SiH3 adlayer on the Si-terminated CoSi2(111) surface, 1.12 nm² cell
functional: RPBE//rev-vdW-DF2
remark: not checked against measurements
mean formation energy per adsorbate (0.9 per nm², against SiH4(g) and H2(g)): -0.46 eV
mean formation energy per adsorbate (1.8 per nm², against SiH4(g) and H2(g)): -0.46 eV
mean formation energy per adsorbate (2.7 per nm², against SiH4(g) and H2(g)): -0.41 eV
mean formation energy per adsorbate (3.6 per nm², against SiH4(g) and H2(g)): -0.33 eV
mean formation energy per adsorbate (4.5 per nm², against SiH4(g) and H2(g)): -0.29 eV
mean formation energy per adsorbate (5.4 per nm², against SiH4(g) and H2(g)): -0.18 eV

CHC-covered Ru(10-15), 1.35 nm² cell
functional: optB88-vdW//rev-vdW-DF2
remark: at best metastable in rev-vdW-DF2
mean formation energy per adsorbate (10.3 per nm², against CH4(g) and H2(g)): 2.46 eV